Calculated properties

formula & symmetry & system & theory & result \\
\hline
monoclinic AgCuSnTe$_3$ & P2$_1$/m & -1.6% [100] uniaxial strain & DFT (r2SCAN) & average DOS within approximately ±0.4 eV of the Fermi level 0.440 states/eV per atom; elastic strain energy 1.349 meV atom⁻¹; σ$_{uniaxial}$ (tensile > 0) -0.955 GPa \\
C1 N5 Nb1 Ti1 W4 & Pm & - & r2SCAN-L & average DOS within approximately ±0.4 eV of the Fermi level 0.322 states/eV per atom \\
triclinic Co$_2$NiIr$_2$Al$_5$ & P1 & Cm ordering & DFT (r2SCAN) & average DOS within approximately ±0.4 eV of the Fermi level 0.280 states/eV per atom; spin polarization around the Fermi energy 34.82 %; largest atomic spin magnetic moment 0.996 Bohr magnetons \\
trigonal ordered PtS$_{0.2}$Se$_{1.6}$Te$_{0.2}$ & P3m1 & +2.25% (0001) biaxial strain & r2SCAN+D3(BJ) & average DOS within approximately ±0.4 eV of the Fermi level 0.262 states/eV per atom; elastic strain energy 10.81 meV atom⁻¹; mean biaxial stress (tension positive) 3.577 GPa \\
orthorhombic tungsten mononitride (WN) & Pnma & - & rSCAN & average DOS within approximately ±0.4 eV of the Fermi level 0.374 states/eV per atom \\
hexagonal Nb$_2$RuCu$_3$ & P6$_3$/mmc & - & hybrid DFT (HSE06) & average DOS within approximately ±0.4 eV of the Fermi level 0.644 states/eV per atom; Voigt–Reuss–Hill shear modulus 46.49 GPa; Young's modulus (Voigt–Reuss–Hill average) 129.1 GPa; second-order elastic constant C$_{11}$ 266.4 GPa; second-order elastic constant C$_{12}$ 224.9 GPa; second-order elastic constant C$_{13}$ 116.4 GPa \\
tetragonal ordered Mg$_2$Sc$_3$Hf$_{0.5}$Zr$_{0.5}$ & I4/mmm & -2% (001) biaxial strain & DFT (r2SCAN) & average DOS within approximately ±0.4 eV of the Fermi level 1.018 states/eV per atom; mean biaxial stress (tension positive) -1.147 GPa \\
monoclinic V$_3$SnO$_8$ & P2 & (100) in-plane biaxial strain of +2.25%, no out-of-plane cell relaxation & MGGAC & average DOS within approximately ±0.4 eV of the Fermi level 0.183 states/eV per atom; spin polarization around the Fermi energy 99.99 %; largest atomic spin magnetic moment 1.204 Bohr magnetons \\
orthorhombic CoNi$_6$AgAl$_8$ & Cmmm & - & PBEsol+SOC & average DOS within approximately ±0.4 eV of the Fermi level 0.435 states/eV per atom; largest atomic spin magnetic moment 0.363 Bohr magnetons; largest orbital moment magnitude on any atom 0.013 Bohr magnetons \\
rhombohedral Ti$_7$W$_6$ & R$\bar{3}$m & - & AM05 & average DOS within approximately ±0.4 eV of the Fermi level 1.159 states/eV per atom \\
orthorhombic PdFe$_5$B$_2$ & Immm & spin-restricted & DFT-PBEsol & average DOS within approximately ±0.4 eV of the Fermi level 1.471 states/eV per atom; energy relative to the ferromagnetically initialized state 150.8 meV per Fe atom \\
tetragonal Co$_2$PdFe$_9$ & P4/mmm & - & vdW-DF2 & average DOS within approximately ±0.4 eV of the Fermi level 0.954 states/eV per atom; spin polarization around the Fermi energy -18.45 %; largest atomic spin magnetic moment 2.553 Bohr magnetons \\
trigonal PtSn$_2$Nb$_2$S$_{10}$ & P$\bar{3}$m1 & 2 GPa & DFT (LDA) & average DOS within approximately ±0.4 eV of the Fermi level 0.272 states/eV per atom \\
Pt2CoRu5Al8 & I4/mmm & -2% biaxial strain in the (100) plane & DFT-PBEsol & average DOS within approximately ±0.4 eV of the Fermi level 0.504 states/eV per atom; elastic strain energy 15.06 meV atom⁻¹; mean biaxial stress (tension positive) -9.456 GPa \\
triclinic W$_2$Mo$_8$AlNi & P$\bar{1}$ & - & DFT (r2SCAN) & average DOS within approximately ±0.4 eV of the Fermi level 0.790 states/eV per atom \\
C14 TaCo2 & P63/mmc & +1% biaxial strain in the (0001) plane & AM05 & average DOS within approximately ±0.4 eV of the Fermi level 1.438 states/eV per atom; elastic strain energy 4.011 meV atom⁻¹; mean biaxial stress (tension positive) 5.087 GPa \\